First-principles data

LaAg(SO$_4$)$_2$ (P$\bar{1}$) by r²SCAN shifted to the HSE06 gap -> refractive index n for 589 nm light polarised at 26° to the c axis 1.72, n(589 nm) at 34° from the b axis 1.74, refractive index at 589 nm in a direction 6° from the a axis 1.76